{"formula": "BaCaZn(001) slab", "sg": "P4/nmm, tetragonal", "case": "slab: large", "xc": "RPBE", "H adsorption energy (RPBE) [eV]": -0.44, "RPBE E_ad(NH2) [eV]": -0.58, "RPBE-calculated ΔE_ads(H) − ΔE_ads(NH2) [eV]": 0.13}